DFT results

With PET-OMat-S (machine-learned potential), we obtain for InGaN2 (R-3m) a formation energy of 0.2 eV per atom.
Calculations on a sheet of MoS2 (+2.4% biaxial strain in its plane) with PBE yield an ionization energy of 5.8 eV.
With PET-OMAD-S (machine-learned potential), we obtain for O3W (Pm-3m) (-1.5% uniaxial strain along [110], other dimensions held) a lowest optical phonon at the zone centre (negative if imaginary) of -211.0 cm⁻¹.
Calculations on HgS (P63mc) (started as P63mc (form 1)) with r²SCAN yield a lattice constant a of 4.200 Å, a lattice constant c of 13.71 Å, a density of 7.377 g/cm³, a mean distance to the nearest neighbour of 2.570 Å and a shortest distance from Hg to another atom of 2.570 Å. Experiment gives HgS (α (red), P3121) a density of 8.17 g/cm³.